When a surface In atom (bonded to 2 P, and to F and Cl of the adsorbate; 0.7 Å below the adsorbate-free surface's top heavy atom) beside reacted ClF3 (split into Cl (on In and P), 2 × F (on In) and F (on P)) on bare InP(110) surface (surface coverage 0.68 nm⁻²) is calculated with r2SCAN on r2SCAN+rVV10 geometries (remark: other products may be lower), the net Bader charge of the indium atom in the ground state is 1.13 e and the q_Bader(In) with the core hole (hole charge included) is 1.32 e.